{"formula": "CdF6PdRb", "sg": "Imma", "xc": "r2SCAN shifted to the HSE06 gap", "refractive index at long wavelengths": 1.65, "electronic permittivity": 2.73, "refractive index at 589 nm": 1.71, "birefringence at long wavelengths": 0.037, "birefringence at 589 nm": 0.109, "Abbe number": 12}
{"formula": "Ir3Mg3Si8", "sg": "F-43m", "xc": "DFT-r2SCAN", "unscreened plasma energy of free electrons [eV]": 2.16, "sunlight absorbed by an opaque piece [%]": 53, "daylight through a 10 nm film [%]": 32, "mean interband ε2 from 800 to 2500 nm": 17}
{"formula": "Ba9Pb3N2", "sg": "P-3m1", "xc": "DFT-r2SCAN", "sunlight absorbed by an opaque piece [%]": 58, "daylight through a 10 nm film [%]": 30, "width of hyperbolic range [eV]": 0.00, "mean interband ε2 from 800 to 2500 nm": 11}
{"formula": "BaIn4Ru", "sg": "Pmma", "xc": "DFT-r2SCAN", "mean Bader basin volume (Ba) [Å³]": 28.4, "mean Bader basin volume (Ru) [Å³]": 22.6, "mean Bader basin volume (In) [Å³]": 26.0}
{"formula": "GaMg2Zn2", "sg": "Immm", "xc": "DFT-r2SCAN", "absorption of a small sphere in water (400 to 700 nm) [μm²/μm³]": 8.5, "absorption of a small sphere in water (700 to 1350 nm) [μm²/μm³]": 3.3}
{"formula": "Fe4Pd15Sn", "sg": "P4/mmm", "xc": "DFT-r2SCAN", "states at the Fermi level [per eV per atom]": 0.41}
{"formula": "BaH9Tc", "sg": "P63/mmc", "xc": "DFT-r2SCAN", "volume [Å³ per atom]": 10.3}
{"formula": "CeEu2O6Ta", "sg": "P21/c", "xc": "r2SCAN+U", "field gradient Vzz (Eu) [×10²¹ V/m²]": -12.4, "field gradient's asymmetry (Eu)": 0.55, "quadrupole coupling size (Eu) [MHz]": 270, "highest NQR line (Eu) [MHz]": 76.9, "field gradient Vzz (Ta) [×10²¹ V/m²]": -5.44, "field gradient's asymmetry (Ta)": 0.99}
{"formula": "V2FePd5", "sg": "Pbam", "xc": "DFT-r2SCAN", "nearest neighbours (Fe–Pd) [Å]": 2.67, "nearest neighbours (V–Pd) [Å]": 2.67, "nearest neighbours (Pd–Pd) [Å]": 2.72}
{"formula": "BiMgO6Ru", "sg": "P-31c", "xc": "DFT-r2SCAN", "net magnetic moment [μB per atom]": 0.00}
{"formula": "hexagonal O2SY2", "xc": "DFT-r2SCAN", "electrons per atom (filled shells, Y 4d)": 1.4, "band centre from the valence band top (filled shells, Y 4d) [eV]": -2.88, "electrons per atom (filled shells, O 2p)": 4.9, "band centre from the valence band top (filled shells, O 2p) [eV]": -2.60, "electrons per atom (filled shells, S 3p)": 4.8, "band centre from the valence band top (filled shells, S 3p) [eV]": -1.51}
{"formula": "In3MgSr", "sg": "I-4m2", "xc": "DFT-r2SCAN", "field gradient Vzz (Sr) [×10²¹ V/m²]": 2.30, "field gradient's asymmetry (Sr)": 0.00, "quadrupole coupling size (Sr) [MHz]": 17.0, "highest NQR line (Sr) [MHz]": 2.83, "field gradient Vzz (Mg) [×10²¹ V/m²]": -1.12, "field gradient's asymmetry (Mg)": 0.00}
{"formula": "CuLaMg3", "sg": "P21/m", "xc": "DFT-r2SCAN", "nearest neighbours (Mg–Cu) [Å]": 2.71, "nearest neighbours (La–Cu) [Å]": 3.04}
{"formula": "C2NiO6Tl", "sg": "R-3", "xc": "r2SCAN+U", "mean electron effective mass [electron masses]": 2.80}
{"formula": "C16H8Cl2N2O2S2", "sg": "P-1", "xc": "r2SCAN+rVV10", "nearest neighbours (H–N) [Å]": 1.03, "nearest neighbours (C–H) [Å]": 1.08, "nearest neighbours (C–O) [Å]": 1.25, "nearest neighbours (C–N) [Å]": 1.35, "nearest neighbours (C–C) [Å]": 1.38, "nearest neighbours (C–Cl) [Å]": 1.74}
{"formula": "AlRu2Ta", "sg": "P4/mmm", "xc": "DFT-r2SCAN", "field gradient Vzz (Ru) [×10²¹ V/m²]": -3.43, "field gradient's asymmetry (Ru)": 0.03, "quadrupole coupling size (Ru) [MHz]": 38.1, "highest NQR line (Ru) [MHz]": 11.4, "field gradient Vzz (Ta) [×10²¹ V/m²]": -5.03, "field gradient's asymmetry (Ta)": 0.00}